PBEsol+SOC predicts that Pb2MnGa2O6 [R-3m] (at 5 GPa) has a magnetic moment of 0.40 Bohr magnetons per atom. PET-OMat-S (machine-learned potential) gives NbPt2Ni [I4/mmm] (on the lattice of HfPt2Ni) a bulk modulus B0 of 195 GPa.